DFT results

r2SCAN predicts that Mo₂Sm₂C₃ in C2/m has a closest Mo–C contact distance of 2.03 Å and a closest Sm–C contact distance of 2.53 Å. r2SCAN gives ReMnBa₂O₆ in Fm3̄m a closest Re–O contact distance of 1.92 Å, a closest Mn–O contact distance of 2.16 Å and a closest Ba–O contact distance of 2.89 Å. r2SCAN gives ZnCu₂SiTeSe₃ in Cm a closest Si–Se contact distance of 2.31 Å, a closest Cu–Se contact distance of 2.40 Å, a closest Zn–Se contact distance of 2.48 Å and a closest Si–Te contact distance of 2.52 Å. r²SCAN+U gives RbFe(SeO3)(SeO4) in R-3m a closest Se–O contact distance of 1.61 Å, a closest Fe–O contact distance of 1.96 Å and a closest Rb–O contact distance of 3.11 Å. r2SCAN predicts that Ga₃SiCN₃ in Pm has a closest Si–N contact distance of 1.79 Å, a closest Si–C contact distance of 1.87 Å and a closest Ga–N contact distance of 1.92 Å. r²SCAN+U gives ZnMn(CO3)2 in R-3 a closest C–O contact distance of 1.29 Å, a closest Zn–O contact distance of 2.11 Å and a closest Mn–O contact distance of 2.20 Å. r2SCAN gives DyLiO₂ in Pnma a closest Li–O contact distance of 1.90 Å and a closest Dy–O contact distance of 2.20 Å. r²SCAN+rVV10 predicts that AsSe₂ in C2/m has a shortest Se–Se distance of 2.37 Å and a closest As–Se contact distance of 2.38 Å. r2SCAN predicts that V3S4 in C2/m has a closest V–S contact distance of 2.38 Å. r2SCAN predicts that InAsF6 in R-3 has a closest As–F contact distance of 1.74 Å and a closest In–F contact distance of 2.96 Å. r²SCAN+rVV10 gives GdKTe₂ in R3̄m a closest Gd–Te contact distance of 3.12 Å and a closest K–Te contact distance of 3.48 Å. r²SCAN+rVV10 predicts that Hf₂Se₃S₃ in Pm has a shortest S–S distance of 2.09 Å, a closest Se–S contact distance of 2.23 Å, a closest Hf–S contact distance of 2.59 Å and a closest Hf–Se contact distance of 2.71 Å. r²SCAN+rVV10 predicts that VFeSe₄ in Cm has a closest V–Se contact distance of 2.36 Å and a closest Fe–Se contact distance of 2.40 Å. r2SCAN gives Ge₃PO₄F₃ in P1 a closest P–O contact distance of 1.53 Å, a closest Ge–F contact distance of 1.80 Å and a closest Ge–O contact distance of 1.87 Å. r2SCAN predicts that Al2TiO5 in Cmc21 has a closest Al–O contact distance of 1.82 Å and a closest Ti–O contact distance of 1.82 Å. r²SCAN+U gives Li3Ni2SbO6 in C2/m a closest Sb–O contact distance of 1.99 Å, a closest Ni–O contact distance of 2.08 Å and a closest Li–O contact distance of 2.13 Å. r2SCAN gives Pr4O4Se3 in Amm2 a closest Pr–O contact distance of 2.33 Å and a shortest Se–Se distance of 2.48 Å. r2SCAN predicts that Li8TaO6 in P-1 has a closest Li–O contact distance of 1.85 Å and a closest Ta–O contact distance of 2.02 Å. r2SCAN predicts that silver tetrafluoroborate (AgBF₄) in Pnma has a closest B–F contact distance of 1.39 Å and a closest Ag–F contact distance of 2.53 Å. r²SCAN+U predicts that FeAs2O6 in C2/m has a closest As–O contact distance of 1.83 Å and a closest Fe–O contact distance of 2.17 Å. r2SCAN predicts that Ti₄P₃ in I4̄3d has a closest Ti–P contact distance of 2.45 Å. r2SCAN gives AlGa₂ScO₆ in C2/c a closest Ga–O contact distance of 1.82 Å, a closest Al–O contact distance of 1.87 Å and a closest Sc–O contact distance of 2.02 Å. r²SCAN+U predicts that SrMnB₂O₆ in R3̄ has a closest B–O contact distance of 1.37 Å, a closest Mn–O contact distance of 1.90 Å and a closest Sr–O contact distance of 2.53 Å. r²SCAN+U predicts that Co2GeO4 in R-3m has a closest Ge–O contact distance of 1.77 Å and a closest Co–O contact distance of 2.09 Å.